Calculated properties

Mg diffusion along the Σ11 (113)[1-10] symmetric tilt grain boundary in fcc Ir by r²SCAN (remark: this method missed its lab check) → excess energy of Mg on a substitutional site over the most favorable Mg configuration there 0.00 eV, energy difference between the substitutional Mg–vacancy pair on Ir sites and the most stable state of Mg there 0.93 eV